Calculations on Li2MgHg4Cd (R-3m) with DFT (r2SCAN) yield a mean Bader basin volume V_Bader of Li of 3.9 Å^3, a mean Bader basin volume V_Bader of Mg of 6.7 Å^3, a mean Bader basin volume V_Bader of Hg of 31.2 Å^3 and a mean Bader basin volume V_Bader of Cd of 20.4 Å^3.